Simulation summary

crystal  theory  E(step foot) − E(terrace) [eV]
lone Sb adatom at a square-microfaceted A step on Ru(0001)  RPBE  -0.912